Simulation summary

1. LaRu3Si2 in P6/mmm, (10-10) surface, ending in Si over 2 Ru and, on the other side, ending in LaRu over Si: r2SCAN average surface formation energy 2.20 J/m², mean direction-averaged surface stress (tensile positive) 0.7 N/m